DFT-r2SCAN gives SnZn4Au3Ca2 (space group No. 21) a density of states within about 0.4 eV of the Fermi level of 0.383 states/eV per atom. DFT-PBEsol gives Co at the Ir position (Co_{Ir}) (site 2 of 2) in Ir3MoZr4 (space group No. 139) (site fraction 1/12) a density of states within about 0.4 eV of the Fermi level of 0.519 states/eV per atom, a spin polarisation near the Fermi level of 1.38 %, a net spin moment of the cell of 0.401 μB and a largest spin moment on one atom of 0.398 μB. HSE06+D3(BJ) predicts that Pd2Se3S (space group No. 164) has a density of states within about 0.4 eV of the Fermi level of 0.271 states/eV per atom and an energy of mixing from PdSe2 and PdS2 in the P-3m1 structure of 4.418 meV/atom. OFR2 predicts that the neutral Au vacancy (V_{Au}) in AuPt3Sr2Si4 (space group No. 115) (40-atom simulation cell) has a density of states within about 0.4 eV of the Fermi level of 0.444 states/eV per atom. DFT-HSE06 gives Pb substituting for Si in HfCu2Si2 (space group I4/mmm) (1 in 10) a density of states within about 0.4 eV of the Fermi level of 0.244 states/eV per atom. r²SCAN+SOC predicts that dihafnium silicide (space group No. 140) has a density of states within about 0.4 eV of the Fermi level of 0.414 states/eV per atom. DFT-PBEsol predicts that Li substituting for Sn in MnCo2Sn (space group Fm-3m) (1 in 8) has a density of states within about 0.4 eV of the Fermi level of 0.587 states/eV per atom, a spin polarisation near the Fermi level of 44.56 %, a net spin moment of the cell of 37.46 μB and a largest spin moment on one atom of 3.133 μB. rSCAN gives Ca at the Sc position (Ca_{Sc}) in discandium carbide (space group No. 164) (site fraction 1/18) a density of states within about 0.4 eV of the Fermi level of 0.724 states/eV per atom.